{"compound": "SbAsO3", "system": "neutral arsenic-on-antimony antisite (AsSb) in a sheet, 30-atom supercell", "method": "MGGAC", "remark": "doubtful", "ionization potential [eV]": 6.71}
{"compound": "SrCaSi", "space_group": "F-43m", "system": "(110)-oriented surface, film 7.8 angstroms in thickness", "method": "MS-PBEl", "remark": "doubtful: it includes the strain energy of another functional's geometry", "surface energy [J/m²]": 0.65}
{"compound": "ordered Sn0.4Si0.2Ge0.4", "space_group": "C2/m", "system": "(110)-oriented surface, film 9.7 angstroms in thickness", "method": "vdW-DF-cx", "remark": "doubtful: it includes the strain energy of another functional's geometry", "surface energy [J/m²]": 0.76}
{"compound": "Na2HSI", "space_group": "P2_1/m", "system": "chlorine on the sulfur site (ClS), substitution level 1/8", "method": "r²SCAN", "remark": "doubtful: two programs disagree under PBEsol", "largest spin moment on one atom [μB]": 0.613}
{"compound": "LiRaAgAs2", "space_group": "F222", "method": "GGA-PBEsol", "density of states within about 0.4 eV of the Fermi level [states/eV per atom]": 0.254, "shear modulus (Hill average) [GPa]": 34.13, "Young's modulus (Hill average) [GPa]": 84.65, "Poisson's ratio (Hill average)": 0.240, "longitudinal speed of sound in a polycrystal [km/s]": 3.733, "transverse speed of sound in a polycrystal [km/s]": 2.184}
{"compound": "rhombohedral BaBiO3", "system": "selenium on the oxygen site (SeO), substitution level 1/18", "method": "PBEsol+D3", "remark": "doubtful: it includes the strain energy of another functional's geometry", "substitution energy [eV]": 2.77}
{"compound": "MnFeAl", "space_group": "I4mm", "system": "(110)-oriented surface, film 9.4 angstroms in thickness", "method": "PBEsol+DMFT", "largest lasting moment of a d shell in the paramagnet [μB]": 1.637, "largest instantaneous moment of a d shell [μB]": 2.540, "mass enhancement of the quasiparticles": 2.446}
{"compound": "Y2ZrPd9", "space_group": "P4/mmm", "system": "neutral interstitial hydrogen atom (H_i), 24-atom supercell", "method": "r²SCAN", "density of states within about 0.4 eV of the Fermi level [states/eV per atom]": 0.217}